Simulation summary

Compound; Symmetry; System; Functional; Remark; Result
AuInSb; #216; -; WC; -; "electronic density of states near the Fermi level (within about 0.2 eV) 0.560 states/eV per atom; average v_F 8.121 10⁵ m/s; second-order elastic constant C11 90.92 GPa; second-order elastic constant C12 65.61 GPa; second-order elastic constant C44 -6.22 GPa"
Ag3Zr2; #129; (100)-oriented surface, 3.5 Å film; hybrid DFT (HSE06); -; electronic density of states near the Fermi level (within about 0.2 eV) 0.531 states/eV per atom
AlZnZr2; #139; -; DFT (LDA); -; "electronic density of states near the Fermi level (within about 0.2 eV) 0.767 states/eV per atom; average v_F 3.900 10⁵ m/s"
Nb2Pt; #140; (101)-oriented surface, 6.0 Å film; hybrid DFT (HSE06); -; electronic density of states near the Fermi level (within about 0.2 eV) 0.833 states/eV per atom
CoIr2Pt; #160; (11-20)-oriented surface, 5.4 Å film; hybrid DFT (HSE06); -; "electronic density of states near the Fermi level (within about 0.2 eV) 0.474 states/eV per atom; spin polarisation near the Fermi level -14.01 %; largest local spin magnetic moment μ_spin 2.419 μ_B"
MgZrRh; Pnma; (001) surface, 4.1 Å film; hybrid DFT (HSE06); -; electronic density of states near the Fermi level (within about 0.2 eV) 0.607 states/eV per atom
MoO3Y; #62; (100)-oriented surface, 11.8 Å film; DFT-PBEsol; "not the ground state; doubtful: the cells may be in different spin or electronic states, so their differences needn't come from the stated change"; "electronic density of states near the Fermi level (within about 0.2 eV) 0.519 states/eV per atom; largest local spin magnetic moment μ_spin 0.000 μ_B"
LaNiGe2; Cmcm; (001) surface, 8.4 Å film; SG4; -; electronic density of states near the Fermi level (within about 0.2 eV) 0.596 states/eV per atom
Mg3Y4Bi; R-3m; (10-10) surface, 7.7 Å film; r2SCAN+SOC; -; electronic density of states near the Fermi level (within about 0.2 eV) 1.056 states/eV per atom
ZrPtGe; P63mc; (11-20) surface, 6.4 Å film; DFT-PBEsol; -; electronic density of states near the Fermi level (within about 0.2 eV) 0.899 states/eV per atom
C3Cr2Ti2; #12; -; HSE12s; -; electronic density of states near the Fermi level (within about 0.2 eV) 0.482 states/eV per atom
NbNiSi2; #129; (100)-oriented surface, 5.3 Å film; TM; -; "electronic density of states near the Fermi level (within about 0.2 eV) 0.839 states/eV per atom; largest local spin magnetic moment μ_spin 0.002 μ_B"
Ag2AsSe3; Imm2; (010) surface, 6.0 Å film; SG4; doubtful; electronic density of states near the Fermi level (within about 0.2 eV) 0.464 states/eV per atom
AlAu2Sr2; #43; (100)-oriented surface, 8.1 Å film; HSEsol; -; electronic density of states near the Fermi level (within about 0.2 eV) 0.412 states/eV per atom
BaCu2Rh; #166; (11-20)-oriented surface, 8.5 Å film; SCAN+rVV10; -; electronic density of states near the Fermi level (within about 0.2 eV) 0.517 states/eV per atom
PtPdNi2; R-3m; (11-20) surface, 4.0 Å film; DFT (r2SCAN); -; "electronic density of states near the Fermi level (within about 0.2 eV) 0.995 states/eV per atom; spin polarisation near the Fermi level -65.49 %; largest local spin magnetic moment μ_spin 1.026 μ_B"